DFT results

| crystal | symmetry | method | result |
|---|---|---|---|
| MnV3(PO4)6 | #1 | r²SCAN+U | elastic constant (C44) 50.5 GPa; elastic constant (C55) 49.3 GPa; elastic constant (C66) 64.0 GPa; elastic constant (C14) -10.0 GPa; elastic constant (C15) 6.7 GPa; elastic constant (C16) 2.2 GPa |
| Ba5Al2Ge7 | C2/m | DFT-r2SCAN | elastic constant (C11) 72.2 GPa; elastic constant (C12) 22.1 GPa; elastic constant (C13) 22.9 GPa; elastic constant (C22) 77.0 GPa; elastic constant (C23) 23.8 GPa; elastic constant (C33) 81.5 GPa |
| Ba6In2NF | #225 | r²SCAN+rVV10 | elastic constant (C11) 47.0 GPa; elastic constant (C12) 22.8 GPa; elastic constant (C44) 17.8 GPa |
| Cu5AgZn2 | Amm2 | DFT-r2SCAN | elastic constant (C11) 241 GPa; elastic constant (C12) 89.4 GPa; elastic constant (C13) 92.2 GPa; elastic constant (C22) 208 GPa; elastic constant (C23) 122 GPa; elastic constant (C33) 199 GPa |